Simulation summary

Formula & Symmetry & System & Method & Remark & Electron effective mass [m_e] \\
\hline
rhombohedral In$_{2}$GaAlS$_{6}$ & R3, rhombohedral & - & GGA-PBE & - & 0.11 \\
LiBO2 & P21/c & -2.25% uniaxial strain along [001] & PBE+D3(BJ) & - & 0.63 \\
tetragonal Li$_{4}$SrTe$_{2}$Br$_{2}$ & P4/mmm, tetragonal & - & GGA-PBE & - & 0.31 \\
orthorhombic PbSnSSe & Amm2, orthorhombic & - & vdW-DF-C09 & doubtful & 0.12 \\